CaMgLaGa (space group F-43m) by r²SCAN -> room-temperature resistivity 32.1 μΩ·cm
W2NbCN2 (space group Imm2, #44), using the Ta2NbCN2 cell parameters by GGA-PBEsol -> room-temperature resistivity 31.0 μΩ·cm